Calculated properties

Q: What does transition-state theory on rev-vdW-DF2//r2SCAN+rVV10 give for the reaction C3H7O* + H2O → iPrOH + OH* at a full inhibitor layer of isopropanol (bound by iPrOH → C3H7O* + ½ H2; 4.0 per nm²) on clean tungsten (110) surface (1.48 nm² cell, gas at 10 Pa) (remark: r2SCAN+rVV10 missed its lab check on layers' densities and losses; includes a rearrangement of the surface; the top comes before the co-reactant splits)?
A: The Arrhenius activation energy of the reaction from the adsorbed state (250 °C) is 0.20 eV and the log10 of the rate constant of the reaction from the adsorbed state in s⁻¹ (250 °C) is 10.1.

Q: What does transition-state theory on r2SCAN+rVV10 give for the reaction [C6H6N]* + MoO2Cl2 → Cl* + [C6H6N]MoO2Cl at a full inhibitor layer of aniline (bound by aniline → C6H6N* + H*; 1.7 per nm²) on amorphous HfO2 with no terminating surface groups (1.19 nm² cell, gas at 10 Pa) (remark: not checked against measurements; one patch of a glass that a learned potential made; with estimated vibrations)?
A: The Arrhenius activation energy of desorption of the gaseous product (400 °C) is 0.70 eV, the log10 of the prefactor of desorption of the gaseous product in s⁻¹ (400 °C) is 18.0 and the log10 of the rate constant of desorption of the gaseous product in s⁻¹ (400 °C) is 12.8.

Q: What does transition-state theory on HSE06-D3(BJ)//r2SCAN+rVV10 give for the reaction [C6H6N]* + Ru(tmm)(CO)3 → [C6H6N]Ru(tmm)(CO)2* + CO (Ru(tmm)(CO)3 = tricarbonyl(trimethylenemethane)ruthenium) at a full inhibitor layer of aniline (bound by aniline → C6H6N* + H*; 2.7 per nm²), less one molecule per cell, on amorphous Al2O3 with no terminating surface groups (1.11 nm² cell, gas at 10 Pa) (remark: not checked against measurements; from a constrained structure, not a true saddle; one patch of a glass that a learned potential made; with estimated vibrations)?
A: The log10 of the net rate per site in s⁻¹, ignoring competing reactions (150 °C) is -19.8, the log10 of the net rate per site in s⁻¹, ignoring competing reactions (250 °C) is -15.9 and the log10 of the net rate per site in s⁻¹, ignoring competing reactions (350 °C) is -13.2.

Task: estimate the transition-state theory on rev-vdW-DF2//r2SCAN+rVV10 result for the reaction C2H3O2* + H2 → AcOH + H* at a full inhibitor layer of acetic acid (bound by AcOH → C2H3O2* + ½ H2; 5.6 per nm²) on clean TiN(100) (1.78 nm² cell, gas at 10 Pa) (remark: r2SCAN+rVV10 missed its lab check on layers' densities and losses).
Answer: Arrhenius activation energy of desorption of the gaseous product (250 °C) 1.66 eV and log10 of the rate constant of desorption of the gaseous product in s⁻¹ (250 °C) 1.9

Q: What does optB88-vdW//r2SCAN+rVV10 give for H2 adsorbed on a full inhibitor layer of 1,3-dimethylimidazol-2-ylidene (bound by IMe → C5H7N2* + ½ H2; 3.8 per nm²) on clean ruthenium (0001) surface (1.57 nm² cell) (remark: r2SCAN+rVV10 missed its lab check on layers' densities and losses)?
A: The molecular adsorption energy (negative if bound) is -0.08 eV.

Q: What does optB88-vdW//r2SCAN+rVV10 give for the reaction O-[C3H9Si]* + Ir(MeCp)(chd) → O-Ir(chd)* + [C3H9Si]MeCp (Ir(MeCp)(chd) = (1,3-cyclohexadiene)(methylcyclopentadienyl)iridium) at a full inhibitor layer of (dimethylamino)trimethylsilane (bound by SiMe3(NMe2) + H* → SiC3H9* + C2H7N; 0.7 per nm²) on model SiOCH: methylated a-SiO2, 2.8 Si-CH3 nm⁻², 1.4 OH nm⁻² (1.45 nm² cell) (remark: not checked against measurements; one patch of a glass that a learned potential made; the slab may have a lower form)?
A: The reaction energy (from the separated reactants to the adsorbed products) is 2.08 eV and the reaction energy (from the separated reactants to the separated products) is 2.36 eV.

Q: What does transition-state theory on r2SCAN+rVV10 give for the reaction MoO2Cl2 → MoO2Cl* + Cl* at a full inhibitor layer of (dimethylamino)trimethylsilane (bound by SiMe3(NMe2) → SiC3H9* + C2H6N*; 1.1 per nm²) on Mo(110)-(2×1)-O (0.5 ML, threefold hollow sites) (1.82 nm² cell, gas at 10 Pa) (remark: not checked against measurements; from a constrained structure, not a true saddle; the inhibitors move aside, over an unknown barrier; the product can fall back, so it assumes a further step that takes 1 s; with estimated vibrations)?
A: The log10 of the net rate per site in s⁻¹, ignoring competing reactions (250 °C) is 0.0, the log10 of the net rate per site in s⁻¹, ignoring competing reactions (400 °C) is -0.2 and the log10 of the net rate per site in s⁻¹, ignoring competing reactions (550 °C) is -0.3.

Q: What does transition-state theory on r2SCAN+rVV10 give for the reaction HfCp(NMe2)3 → C11H22HfN3* + H* (by C-H scission; HfCp(NMe2)3 = (cyclopentadienyl)tris(dimethylamido)hafnium) at a full inhibitor layer of thiophene (bound by thiophene → C4H3S* + ½ H2; 4.7 per nm²) on bare Cu(111) (1.48 nm² cell, gas at 10 Pa) (remark: not checked against measurements; a product has no bond to the surface, and might desorb; with estimated vibrations)?
A: The log10 of the reverse rate constant in s⁻¹ (250 °C) is 6.5.

Q: What does HSE06-D3(BJ)//r2SCAN+rVV10 give for the reaction C5H5N* + H2O → C5H5NO + 2 H* at a full inhibitor layer of pyridine (bound by pyridine → C5H4N* + H*; 2.0 per nm²) on amorphous MoO3 with 4.1 OH/nm² (model of the native oxide on Mo) (1.46 nm² cell) (remark: r2SCAN+rVV10 missed its lab check on layers' densities and losses; one patch of a glass that a learned potential made)?
A: The reaction energy (from the separated reactants to the separated products) is 1.37 eV and the reaction energy (from the separated reactants to the separated products, with the surface annealed) is 1.05 eV.

Q: What does transition-state theory on r2SCAN+rVV10 give for the reaction Ru(PhEt)(Et-chd) → C16H21Ru* + H* (by C-H scission, and then H2O leaves to the gas, taking the surface's OH with it; Ru(PhEt)(Et-chd) = (1-ethyl-1,4-cyclohexadiene)(ethylbenzene)ruthenium) on wurtzite-structure (B4) CoO(0001) with 5.7 bridging OH per nm², standing in for the native oxide of cobalt (1.40 nm² cell, gas at 10 Pa) (remark: this method missed its lab check on sticking probabilities; a lower path may exist; crowded by its periodic images; with estimated vibrations)?
A: The log10 of the prefactor of the reaction from the adsorbed state in s⁻¹ (250 °C) is 13.7 and the log10 of the rate constant of the reaction from the adsorbed state in s⁻¹ (250 °C) is 1.6.

Q: What does optB88-vdW//r2SCAN+rVV10 give for the reaction O-H* + MoO2Cl2 → O-MoO2Cl* + HCl at a full inhibitor layer of (dimethylamino)trimethylsilane (bound by SiMe3(NMe2) + H* → SiC3H9* + C2H7N; 2.3 per nm²) on rutile SnO2(110) bearing 4.7 on-top (terminal) OH and 4.7 bridging OH per square nanometre (1.29 nm² cell) (remark: not checked against measurements; sensitive to the slab's thickness)?
A: The reaction energy (from the separated reactants to the separated products) is 1.00 eV.